Computed values

- InGaZnO4 in the amorphous phase, In atom (bonded to 5 O and 1 H; to 6 O without the defect; 1.90 Å from the defect) at interstitial H (charge -1; as H on metal; nearest metals In at 1.9 Å, In at 1.9 Å, Ga at 2.8 Å, Ga at 2.8 Å and Zn at 3.2 Å): DFT-r2SCAN (remark: such values missed their lab check, which had only other elements; a learned potential made the glass; usually not the lowest form at this charge; includes a lasting rearrangement of the glass) ¹¹⁵In quadrupolar coupling constant C_Q -74 MHz, η (EFG) 0.62